First-principles data

At the optB86b-vdW level, Pd<sub>2</sub>Si (P4/nmm) shows a formation energy of -0.6 eV per atom. Experiment gives Pd2Si (P-62m) a formation enthalpy of -240 kJ/mol, or -0.828 eV/atom (298 K).

According to AM05, SnCd<sub>2</sub>LaGe (I4mm) (on the lattice of LaAg2SnGe) has a density of states within about 0.2 eV of the Fermi level of 0.399 states/eV per atom.

According to PBEsol, InAl4N5 (Imm2) (-3% biaxial strain in the (001) plane) has a lowest optical phonon at the zone centre (negative if imaginary) of 105.7 cm⁻¹, a mean lattice thermal conductivity at 300 K of 85.76 W/(m K) and a mean lattice thermal conductivity at 300 K with a single isotope of each element of 86.10 W/(m K).

At the r2SCAN+D3(BJ) level, ZrHf<sub>2</sub>S<sub>2</sub>Se<sub>2</sub>Te<sub>2</sub> (C2/m) shows a mean distance from Hf to its 6 nearest neighbours of 2.647 Å and a mean distance from Zr to its 6 nearest neighbours of 2.820 Å.

According to GAM, SnInAg<sub>6</sub> (Fm-3m) has a density of states within about 0.2 eV of the Fermi level of 0.314 states/eV per atom.

According to HSE06, Zn<sub>2</sub>Cd<sub>3</sub>S<sub>4</sub>Se (R3m) (-1% uniaxial strain along [11-20]) has a computed smallest direct gap of 1.690 eV, an energy relative to the unstrained cell of 0.455 meV/atom and a uniaxial stress, positive in tension of -0.614 GPa.

At the PBEsol level, Sc<sub>2</sub>CuO (R3m) (-3% biaxial strain in the (0001) plane) shows a computed band gap of 0.0 eV.

According to vdW-DF3-opt1, Al<sub>3</sub>GaPAs<sub>3</sub> (Cm) has a computed band gap of 1.4 eV.